Calculated properties

monoclinic TaMo3CN [Cm] | HSE | computed band gap: 0.00 eV
cubic Ba2CrSbO6 [Fm-3m], -0.75% biaxial strain in the (111) plane | GGA-PBEsol | largest spin moment on one atom: 2.473 μB | energy relative to the unstrained cell: 1.564 meV/atom | mean in-plane stress, positive in tension: -2.618 GPa
triclinic Mg2SnPbPAs3 [P1] | HSE | hole mass (harmonic mean over directions): 0.189 m_e | energy of mixing from Mg2Sn2PAs3 and Mg2Pb2PAs3 in the C2 structure: 0.107 meV/atom
AlB2-type MnB2 [P6/mmm], +2.25% shear strain between [0001] and [11-20] | SevenNet-l3i5 (machine-learned potential) | highest zone-centre vibration of the computed cell: 897.3 cm⁻¹ | energy relative to the unstrained cell: 0.540 meV/atom | shear stress: 1.028 GPa
rhombohedral CaB2HfO6 [R-3c] | WC | volume: 11.2 Å³/atom
TaNb3Ti2C3 [P3m1] | PET-MAD-S 1.6 (machine-learned potential) | elastic constant C44: 25.48 GPa | Poisson's ratio (Hill average): 0.372 | longitudinal speed of sound in a polycrystal: 5.719 km/s | transverse speed of sound in a polycrystal: 2.578 km/s | elastic Debye temperature: 361.5 K
monoclinic Mg2C3 [C2/m] | HSE | lowest optical phonon at the zone centre (negative if imaginary): 234.3 cm⁻¹
rhombohedral LiFeTi2O6 [R3] | Hartree-Fock (remark: not the ground state) | volume: 10.2 Å³/atom
triclinic CuAgAl2Se2Te2 [P1] | PET-OMat-S (machine-learned potential) | volume: 26.5 Å³/atom
B5AlN4As2 [P3m1] | PET-OMat-S (machine-learned potential) | formation energy: -0.22 eV/atom
tetragonal Lu2PdAg [P4/mmm] | r²SCAN | density of states within about 0.2 eV of the Fermi level: 0.628 states/eV per atom | mean Fermi velocity: 6.204 10⁵ m/s
trigonal Mg2BeHg3Te6 [P3m1], on the lattice of Mg2BeCd3Te6 | r²SCAN | computed smallest direct gap: 0.372 eV
3R-Lu2CCl2 | HSE06+D3(BJ) | computed smallest direct gap: 1.846 eV
ZrAs [R3m] | r²SCAN | formation energy: -1.30 eV/atom
tetragonal AgNiZn2 [P4/mmm] | r2SCAN+rVV10 | density of states within about 0.2 eV of the Fermi level: 0.420 states/eV per atom | mean Fermi velocity: 6.807 10⁵ m/s
orthorhombic In3P2As [Imm2] | PET-OMAD-S (machine-learned potential) (remark: without LO-TO splitting) | highest zone-center phonon: 324 cm-1
InGa4As5 [R3m] | r²SCAN (remark: without LO-TO splitting) | highest zone-center phonon: 275 cm-1
rhombohedral RbLaAu2Br6 [R3], on the lattice of RbLaIn2Br6 | r²SCAN | mean electronic relative permittivity: 3.181 | long-wavelength refractive index (mean over directions): 1.784 | birefringence (extraordinary less ordinary index): -0.124
TaPt5 [C2/m], +3% biaxial strain in the (001) plane | r²SCAN | longest distance from Pt to its first shell of neighbours: 2.967 Å | strain normal to the (001) plane: -3.212 %
hexagonal Sr2NiAl2Ga [P-6m2], on the lattice of Sr2PdAl2Ga | BLYP | computed band gap: 0.00 eV
tetragonal PdAuAgGa [I-4m2] | PET-OMat-S (machine-learned potential) | volume: 16.5 Å³/atom
rhombohedral ZnSiN2 [R3m] | GGA-PBEsol | electron effective mass: 0.22 m_e
Cs4TlI3Cl2 [P1] | r²SCAN | formation energy: -1.81 eV/atom
monoclinic Sn2STe [Cm] | GGA-PBEsol | volume: 27.1 Å³/atom